Computed values

With PET-MAD-S 1.6+D3(BJ) (machine-learned potential), we obtain for PdRb<sub>2</sub>Cl<sub>2</sub>FBr (Amm2, #38) a bulk modulus K of 16 GPa.